Computed values

Crystal, Space group, Case, Theory, Remark, Result
HfPdSe4, P2/m, -, LDA, -, D(E) averaged from about 0.2 eV below to about 0.2 eV above E_F 0.272 states/eV per atom
Na2TaNbO6, R3, biaxially strained by +0.75% in the (0001) plane, AM05, doubtful, m_h* (harmonic average over directions) 2.696 m0
iron monoantimonide (FeSb), Cmcm, -, PBEsol, -, maximum first-shell bond length around iron 2.598 Å
HfZr3C4, P4/mmm, "+1% biaxial strain in the (001) plane, other dimensions held", PBEsol, -, D(E) averaged from about 0.2 eV below to about 0.2 eV above E_F 0.150 states/eV per atom; strain energy 4.588 meV per atom; mean in-plane stress (negative in compression) 5.785 GPa
MnNiP, P-62m, biaxially strained by +1.6% in the (10-10) plane, PET-OMat-S (machine-learned potential), -, strain energy 4.210 meV per atom; mean in-plane stress (negative in compression) 3.484 GPa
hexagonal InGaO3, -, -, LDA, -, m_h* (harmonic average over directions) 1.596 m0
SnCuPF, P4/mmm, -, LDA+U, -, D(E) averaged from about 0.2 eV below to about 0.2 eV above E_F 0.124 states/eV per atom
PbCdS2, Pmn21, -, PBEsol, -, calculated bandgap energy 1.36 eV